DFT results

intermetallic IrNi5 in P-62m (+0.75% (0001) biaxial strain) was studied in PBEsol+DMFT, where its largest lasting moment of a d shell in the paramagnet equals 0.288 μB, its largest instantaneous moment of a d shell equals 1.062 μB and its mass enhancement of the quasiparticles equals 1.764.

intermetallic FePt4Co4 in I4/mmm was studied in PBEsol+DMFT, where its largest lasting moment of a d shell in the paramagnet equals 2.421 μB and its largest instantaneous moment of a d shell equals 2.721 μB.

the vanadium palladium telluride VPd5Te in P4/mmm was studied in PBEsol+DMFT, where its largest lasting moment of a d shell in the paramagnet equals 2.162 μB and its largest instantaneous moment of a d shell equals 2.660 μB.

NbIr3Al2 in P4/mmm was studied in PBEsol+DMFT, where its largest lasting moment of a d shell in the paramagnet equals 0.087 μB, its largest instantaneous moment of a d shell equals 1.710 μB and its mass enhancement of the quasiparticles equals 1.052.

intermetallic NiZn2In in P63/mmc was studied in PBEsol+DMFT, where its largest lasting moment of a d shell in the paramagnet equals 0.031 μB, its largest instantaneous moment of a d shell equals 0.898 μB and its mass enhancement of the quasiparticles equals 1.108.

the cadmium tin copper oxide Cd2SnCuO4 in Imm2 was studied in PBEsol+DMFT, where its largest lasting moment of a d shell in the paramagnet equals 0.814 μB and its largest instantaneous moment of a d shell equals 0.939 μB.

intermetallic CrCoPt2 in P4/mmm was studied in PBEsol+DMFT, where its largest lasting moment of a d shell in the paramagnet equals 2.786 μB and its largest instantaneous moment of a d shell equals 3.259 μB.

intermetallic Co7Ni in Fm-3m was studied in PBEsol+DMFT, where its largest lasting moment of a d shell in the paramagnet equals 0.836 μB, its largest instantaneous moment of a d shell equals 1.635 μB and its mass enhancement of the quasiparticles equals 2.369.

Within PBEsol+DMFT, intermetallic Ta5Cr3 in P4/mmm (at the lattice parameters of Ta5Mo3) is found to have a largest lasting moment of a d shell in the paramagnet of 0.433 μB, a largest instantaneous moment of a d shell of 1.960 μB and a mass enhancement of the quasiparticles of 1.250.

MoAu3Te4 in P-43m was studied in PBEsol+DMFT, where its largest lasting moment of a d shell in the paramagnet equals 0.613 μB, its largest instantaneous moment of a d shell equals 1.925 μB and its mass enhancement of the quasiparticles equals 1.208.

intermetallic MnAl in Pm-3m was studied in PBEsol+DMFT, where its largest lasting moment of a d shell in the paramagnet equals 2.447 μB and its largest instantaneous moment of a d shell equals 2.891 μB.

the tantalum vanadium platinum antimonide Ta5VPtSb in Pmm2 was studied in PBEsol+DMFT, where its largest lasting moment of a d shell in the paramagnet equals 0.855 μB, its largest instantaneous moment of a d shell equals 2.028 μB and its mass enhancement of the quasiparticles equals 1.289.

intermetallic Cr4MgGa in P4/nmm was studied in PBEsol+DMFT (remark: not the ground state), where its largest lasting moment of a d shell in the paramagnet equals 1.200 μB, its largest instantaneous moment of a d shell equals 2.470 μB and its mass enhancement of the quasiparticles equals 1.858.

intermetallic PtNi2In in I-4m2 was studied in PBEsol+DMFT, where its largest lasting moment of a d shell in the paramagnet equals 0.335 μB, its largest instantaneous moment of a d shell equals 1.014 μB and its mass enhancement of the quasiparticles equals 1.978.

Within PBEsol+DMFT, Ti2Cr2CN3 in Cmm2 is found to have a largest lasting moment of a d shell in the paramagnet of 2.479 μB and a largest instantaneous moment of a d shell of 2.856 μB.

CoCu3Pt4 in P4/mmm was studied in PBEsol+DMFT, where its largest lasting moment of a d shell in the paramagnet equals 1.638 μB, its largest instantaneous moment of a d shell equals 1.917 μB and its mass enhancement of the quasiparticles equals 2.246.

intermetallic Mn5Fe2Pt3 in P4/mmm was studied in PBEsol+DMFT, where its largest lasting moment of a d shell in the paramagnet equals 3.909 μB and its largest instantaneous moment of a d shell equals 4.019 μB.

Ni3In2Se2 shandite ((0001)-plane biaxial strain: +2%, cell clamped out of plane) was studied in PBEsol+DMFT, where its largest lasting moment of a d shell in the paramagnet equals 0.088 μB, its largest instantaneous moment of a d shell equals 0.985 μB and its mass enhancement of the quasiparticles equals 1.335.

Within PBEsol+DMFT, intermetallic Zr6CuSn in Pm-3 is found to have a largest lasting moment of a d shell in the paramagnet of 0.000 μB, a largest instantaneous moment of a d shell of 0.442 μB and a mass enhancement of the quasiparticles of 1.000.

Within PBEsol+DMFT, the palladium silver oxide PdAg2O in Cmcm is found to have a largest lasting moment of a d shell in the paramagnet of 0.053 μB, a largest instantaneous moment of a d shell of 0.841 μB and a mass enhancement of the quasiparticles of 1.073.

CrSCl in P3m1 (at 4 gigapascals) was studied in PBEsol+DMFT, where its largest lasting moment of a d shell in the paramagnet equals 3.073 μB and its largest instantaneous moment of a d shell equals 3.289 μB.

intermetallic VAu4 in C2/m (+2% (100) biaxial strain) was studied in PBEsol+DMFT, where its largest lasting moment of a d shell in the paramagnet equals 2.871 μB and its largest instantaneous moment of a d shell equals 3.161 μB.

NbPtAl in P-62m was studied in PBEsol+DMFT, where its largest lasting moment of a d shell in the paramagnet equals 0.166 μB, its largest instantaneous moment of a d shell equals 1.755 μB and its mass enhancement of the quasiparticles equals 1.106.

intermetallic VCu8 in I4/mmm was studied in PBEsol+DMFT (remark: not the ground state), where its largest lasting moment of a d shell in the paramagnet equals 2.767 μB and its largest instantaneous moment of a d shell equals 3.108 μB.